First-principles data

RPBE + dilute-defect thermodynamics run on pentatungsten trisilicide [I4/mcm, tetragonal], W-on-Si antisite defect (W_Si), the 8h Si site (remark: not checked against measurements) finished: effective defect formation energy in the stoichiometric compound at low temperature = 0.38 eV
RPBE + dilute-defect thermodynamics run on Ni5Al3 [Cmmm, orthorhombic], Al-site vacancy (V_Al), the 2b Al site, with the a axis shorter than b (remark: not checked against measurements) finished: effective defect formation energy in the stoichiometric compound at low temperature = 1.37 eV